Computed values

With PET-OMat-S (machine-learned potential), we obtain for a sheet of WMoSe4 (+2.4% uniaxial strain in its plane, at right angles to a shortest lattice vector) an E(ε) − E(0) of 5.355 meV atom⁻¹ and a 2D uniaxial stress σ (positive in tension) of 2.212 N/m.
Calculations on an ultrathin sheet of ScBiSb2Se2Te4 (uniaxially strained by +3% along a shortest lattice vector) with PET-MAD-S 1.6+D3(BJ) (machine-learned potential) yield an E(ε) − E(0) of 4.493 meV atom⁻¹ and a 2D uniaxial stress σ (positive in tension) of 1.537 N/m.